Simulation summary

[r²SCAN+rVV10] P-6m2 WC(10-10) on P-6m2 MoC(10-10): work function of WC minus that of MoC = 0.146 eV